Simulation summary

Mg3SSeTe (No. 44)
functional: PET-OMat-S (machine-learned potential)
bulk modulus: 44 GPa

WRuN (No. 10)
functional: PET-OMAD-S (machine-learned potential)
bulk modulus: 321 GPa

ordered CuIn0.5Ga0.5Se2 (No. 82)
functional: r2SCAN
bulk modulus: 64 GPa

Hf2NbC2 (No. 166)
functional: PET-OMAD-S (machine-learned potential)
bulk modulus: 181 GPa

NaZnP (No. 194)
functional: PBEsol
bulk modulus: 45 GPa

K2CaCl4 (C2/m)
functional: HSE06
bulk modulus: 17 GPa

Ga2S5 (C2/m)
functional: rVV10
bulk modulus: 25 GPa

Mg2CdZn2Se5 (I-4m2)
functional: HISS
bulk modulus: 58 GPa

Ga4AlAs5 (Imm2)
functional: PBEsol
bulk modulus: 70 GPa

RbTaF6 (Fm-3m)
functional: PBEsol
bulk modulus: 13 GPa

Mg2Zr2Zn (No. 139)
functional: MACE-MPA-0 (machine-learned potential)
bulk modulus: 60 GPa

Ge3HfO8 (No. 12)
functional: r2SCAN
bulk modulus: 244 GPa

Ca2Cu3Si (No. 166)
functional: PET-MAD-S 1.6 (machine-learned potential)
bulk modulus: 73 GPa

SrSi2 (Pnma)
functional: PET-OMAD-S (machine-learned potential)
bulk modulus: 37 GPa
experiment: SrSi2 (SrSi2 type, P4332): bulk modulus 50.3 GPa

SnSi3GeO9 (C2)
functional: HISS
bulk modulus: 120 GPa

MgCa2S3 (No. 71)
functional: PBEsol
bulk modulus: 66 GPa